Calculated properties

| Compound | System | Method | Remark | Result |
|---|---|---|---|---|
| MoCl<sub>4</sub> adsorbed on the Mo (111) facet | - | detailed balance with unit sticking on RPBE//rev-vdW-DF2 | the same calculation in rev-vdW-DF2 missed its lab check on binding energies; some starts fell apart, so it may be short-lived | log10(k<sub>des</sub>/s⁻¹) at 200 °C -21.5; log10(k<sub>des</sub>/s⁻¹) at 300 °C -14.7; log10(k<sub>des</sub>/s⁻¹) at 400 °C -9.9 |
| free-standing (-111) slab of monoclinic (P21/c) Hf<sub>0.5</sub>Zr<sub>0.5</sub>O<sub>2</sub> with 6 cation layers | Hf and Zr in alternate planes, bare, doped with 1 Ti for Hf per 44 Å² cell, dopants in the middle layers | LDA on r²SCAN+rVV10 geometries | not checked against measurements | solution energy relative to rutile TiO<sub>2</sub> and monoclinic HfO<sub>2</sub> 0.347 eV per Ti; vacuum-level step change abs(ΔE<sub>vac</sub>(doped) − ΔE<sub>vac</sub>(undoped)) 0.10 eV |